Simulation summary

1. Ta3I4Cl3 (Pa-3): rev-vdW-DF2 formation energy with respect to competing phases 8 meV per atom
2. Tl3FeCl5 (I4/mcm): GGA-PBE maximum magnetic moment on an individual atom 3.26 μB, saturation magnetization 0.00 T, energy by which FM order is favored over the best competing order -3 meV per magnetic atom
3. L10-ordered MnGa: r²SCAN crystal density 7.33 g cm⁻³, formation energy with respect to competing phases -55 meV per atom, cohesion energy 3.27 eV per atom, N(EF) 0.33 per eV per atom
4. β-GdH2: r²SCAN maximum magnetic moment on an individual atom 6.93 μB, saturation magnetization 0.00 T, magnitude of the spin polarization at the Fermi level 0.0 %, energy by which FM order is favored over the best competing order -16 meV per magnetic atom
5. Li2Si (R-3m): GGA-PBE magnetic moment 0.00 μ_B/atom
6. CuCrO2 (R-3m): a learned potential, quasi-harmonic to first order, on a structure that the potential relaxed and DFT didn't average linear thermal expansion coefficient at 300 K (machine-learning potential) 4.7 10⁻⁶/K, mean αL (ML potential, 300–1000 K) 6.3 10⁻⁶/K, Grüneisen parameter γ at 300 K (MLIP) 0.80, thermal pressure coefficient at 300 K from a machine-learning potential 2.27 MPa/K, linear thermal expansion coefficient along the a axis at 300 K from a machine-learning potential 6.4 10⁻⁶/K, MLIP-predicted axial thermal expansion coefficient αb at 300 K 6.4 10⁻⁶/K
7. alpha-ZnC2O4·2H2O: r2SCAN+rVV10 ΔHf -1.24 eV per atom
8. PbLa4I5 (C2/m): GGA-PBE ΔHf -1.22 eV per atom
9. Li2FeBr4 (Cmmm): r²SCAN crystal density 3.99 g cm⁻³, formation energy with respect to competing phases 6 meV per atom, cohesion energy 3.17 eV per atom
10. K2HgSe2 (Ibam): r²SCAN magnetic moment 0.00 μ_B/atom
11. gamma-NaAlO2: GGA-PBEsol V/N 12.6 Å^3/atom
12. MnRuO4 (I41md): r²SCAN maximum altermagnetic splitting ΔE_max 0.43 eV, avg. altermagnetic splitting ΔE_avg 0.109 eV, E(lowest non-altermagnetic order) − E(lowest altermagnetic order) 10.7 meV per magnetic atom
13. CrNi2H2 (P-3m1), no spin: r²SCAN V/N 7.2 Å^3/atom
14. SrCaO2 (I41/amd): DD-r2SCANH with spin-orbit coupling calculated Eg 6.36 eV
15. Cs2ReF6 (P-3m1): r2SCAN+rVV10 crystal density 5.74 g cm⁻³, formation energy with respect to competing phases -73 meV per atom, cohesion energy 4.49 eV per atom
16. LiNiO2 (C2/m): r2SCAN+U crystal density 4.84 g cm⁻³, formation energy with respect to competing phases 6 meV per atom; vs lab value: LiNiO2 (rhombohedral CsCl2I type, R-3m): density = 4.81 g/cm³
17. Li2ICl (P3m1): r²SCAN crystal density 2.76 g cm⁻³, formation energy with respect to competing phases 39 meV per atom, cohesion energy 3.12 eV per atom
18. K2BiAs (P212121): r2SCAN+rVV10 ΔHf -0.53 eV per atom
19. NbMoTe3I (P3m1): r2SCAN+rVV10 V/N 26.7 Å^3/atom
20. KBiF6 (R-3): PBE0 magnetic moment 0.00 μ_B/atom
21. Mn5Ge3 (P63/mcm): r²SCAN magnetic moment 1.92 μ_B/atom; vs lab value: saturation moment per atom = 1.56 μB (hexagonal Mn5Si3 (D8_8) type, earlier measurement)
22. Na3Co3Ge2O10 (Cm), nonmagnetic calculation: r²SCAN V/N 10.6 Å^3/atom
23. LiOsWO6 (P321), compare: mixture: GGA-PBEsol volume calculated with the PBEsol functional 10.20 Å^3/atom, formation energy calculated with the PBEsol functional -1.745 eV per atom, maximum local magnetic moment (PBEsol) 0.53 μB
24. cubic EuCl2: r2SCAN+U, with Eu²⁺ and U = 5 eV lowest-lying empty 4f level position calculated with r2SCAN + Hubbard U 12.0 eV, energy position of the topmost occupied 4f state from r²SCAN+U 1.7 eV
25. CuMnF4 (I4/mcm): r2SCAN+rVV10 V/N 11.0 Å^3/atom
26. K2Na8O5 (I4/mmm): GGA-PBE magnetic moment 0.00 μ_B/atom
27. LiCeNi4As4 (Pmma): r²SCAN crystal density 7.10 g cm⁻³, formation energy with respect to competing phases 58 meV per atom, cohesion energy 4.19 eV per atom, N(EF) 0.56 per eV per atom
28. A15 Nb3In: r²SCAN crystal density 8.75 g cm⁻³, formation energy with respect to competing phases 33 meV per atom, cohesion energy 5.48 eV per atom, N(EF) 1.62 per eV per atom
29. LiScIr2 (Fm-3m): GGA-PBE magnetic moment 0.00 μ_B/atom
30. WOCl3 (P42/n): r2SCAN+rVV10 ΔHf -1.49 eV per atom; vs lab value: WOCl3 (phase not stated): formation enthalpy = -694.1 kJ/mol, or -1.439 eV/atom (single crystal)
31. NbRuAs (Pnma), nonmagnetic calculation: r²SCAN crystal density 9.72 g cm⁻³, cohesion energy 5.76 eV per atom, N(EF) 0.24 per eV per atom
32. K2AgF5 (P4/mmm): r²SCAN V/N 18.3 Å^3/atom